First-principles data

crystal & method & log10(k$_{f}$/s⁻¹) at 200 °C & log10(k$_{f}$/s⁻¹) at 300 °C & log10(k$_{f}$/s⁻¹) at 400 °C & log10 k$_{b}$ (s⁻¹ per site, unit coverages) at 300 °C \\
\hline
MoCl* → Mo* + Cl* on Mo(111) & harmonic transition-state theory on RPBE//rev-vdW-DF2 & 7.1 & 8.1 & 8.7 & 9.8 \\